Simulation summary

| formula | case | theory | O-H separation at the saddle point for the dissociating bond [Å] | O···H distance in the TS geometry (bond making) [Å] | transition-state imaginary-mode wavenumber with immobile slab atoms, sign dropped [1/cm] | q_ads(TS), net Bader charge [e] | ΔZPE‡ (forward) [eV] |
|---|---|---|---|---|---|---|---|
| surface reaction of acac ligands with adsorbed HCOOH to adsorbed Hacac and HCOO on Mo(110) | Hacac: acetylacetone (enol), acac: acetylacetonate | rev-vdW-DF2 | 1.44 | 1.11 | 669 | -2.65 | -0.12 |